First-principles data

| Formula | Symmetry | System | Theory | Remark | Result | measured |
|---|---|---|---|---|---|---|
| Na2TaNbO6 | R3 | +1% biaxial strain parallel to (0001) | DFT-PBEsol | - | lattice parameter a 5.547 angstrom; unit cell dimension c 13.56 angstrom; crystallographic density D_x 5.731 g/cm³; ⟨d_NN⟩ 2.033 angstrom; min. Ta–1NN distance 1.930 angstrom; first-shell Ta bond distance (max.) 2.053 angstrom | - |
| Ti2Nb5 | C2/m | ε_biax = +2% in the (001) plane, all other strains zero | DFT-PBE | - | density of states within about 0.2 eV of the Fermi energy 1.651 states/eV per atom; total energy per atom referenced to zero strain 13.98 meV atom⁻¹; direction-averaged in-plane stress σ_ip (positive for tension) 6.024 GPa | - |
| Ge3Si | P-4m2 | - | DFT (LDA) | without LO-TO splitting | ω_max(Γ) 407 cm-1 | - |
| fluorite-type magnesium fluoride | - | - | DFT-PBEsol | - | ε(0) 9.9 | MgF2 (phase not stated): static permittivity 5.5 (radar frequency) |